First-principles data

bare TiN(100) surface, surface Ti atom (bonded to 5 N, and to F of the adsorbate; 0.1 Å below the adsorbate-free surface's top heavy atom) beside reacted hexafluorobutadiene (split into C4F5 (on Ti) and F (on Ti)), surface coverage 0.86 nm⁻²
functional: PBEsol ΔSCF on r2SCAN+rVV10 geometries
remark: its lab check passed, but had no case like this; other products may be lower
ΔBE(Ti 2p3/2) vs. the substrate peak: 0.18 eV

clean (001) face of TiSi2 in the C54 structure, surface Ti atom (bonded to 8 Si, and to Cl of the adsorbate; 0.1 Å above the adsorbate-free surface's top heavy atom) beside intact adsorbed HfCl4, surface coverage 0.64 nm⁻²
functional: RPBE ΔSCF on r2SCAN+rVV10 geometries
remark: its lab check passed, but had no case like this; the thin slab distorts; the surface is metastable, as it has a lower form; partly dissociated, with a bond stretched by over 18%
ΔBE(Ti 2p3/2) vs. the substrate peak: 0.70 eV